Q: What does r²SCAN+rVV10 give for ordered In0.5Al0.5Sb (R3m, no. 160)?
A: The elastic shear modulus is 27 GPa and the Young modulus is 68 GPa.

Q: What does strained cells' levels (r²SCAN, without spin-orbit coupling) give for Ca3Cu2Zn2P4 (P-3m1, no. 164) (temperature: 300, bands: hse06, carriers: electrons, doping: 19)?
A: The conduction-band deformation potential is 3.1 eV.